Calculated properties

La4SnPbO10 [P2/m], +3% uniaxial strain along [010]
functional: r2SCAN+rVV10
electron effective mass m*: 0.44 m₀

Ta4Ir5P5 [I-4], 2 GPa
functional: hybrid DFT (HSE06)
theoretical band gap Eg: 1.68 eV

LaAu2Li2 [I4/mmm]
functional: DFT (r2SCAN)
a-axis lattice constant: 4.013 Å
lattice parameter c: 13.15 Å
ρ_calc: 8.576 g/cc
nearest-neighbor distance averaged over all atoms: 2.810 Å
shortest Li nearest-neighbour distance: 2.715 Å
longest Li bond length in the first coordination shell: 2.838 Å

Mg2NbN3 [C2/c]
functional: hybrid DFT (HSE06)
theoretical band gap Eg: 2.37 eV